First-principles data

At the r2SCAN meta-GGA level, a Ga atom (bonded to 4 O; 2.94 Å from the defect) at an O vacancy (charge +2; the missing O was bonded to 3 In; nearest metals In at 2.3 Å, In at 2.6 Å, Ga at 2.9 Å, In at 3.3 Å and Ga at 3.4 Å) in amorphous indium-gallium oxide (2:1 In:Ga) (remark: not checked against measurements; a learned potential made the glass; without the cell's charged background, about 0.2 eV higher per unit of positive charge; with the core hole its sign may differ) shows an initial-state Ga 1s binding energy relative to the average for gallium in the defect-free film of -0.10 eV and a Ga 1s BE shift (initial state only, same atom, defective minus pristine) of 0.17 eV.
At the r2SCAN meta-GGA level, a Ga atom (bonded to 4 O; 3.28 Å from the defect) at an O vacancy with one H 3.6 Å away (charge -1; as H on metal; the missing O was bonded to 2 Ga and 1 Zn; the metals nearest to the vacant site are Ga at 1.5 Å, Ga at 1.6 Å, Zn at 2.1 Å, Ga at 3.2 Å and Ga at 3.2 Å) in amorphous gallium-zinc oxide (2:1 Ga:Zn) (remark: not checked against measurements; a learned potential made the glass; metals trap two of the electrons; includes a lasting rearrangement of the glass; without the cell's charged background, about 0.2 eV higher per unit of positive charge; with the core hole its sign may differ) shows an initial-state Ga 1s binding energy relative to the average for gallium in the defect-free film of -0.13 eV and a Ga 1s BE shift (initial state only, same atom, defective minus pristine) of 0.01 eV.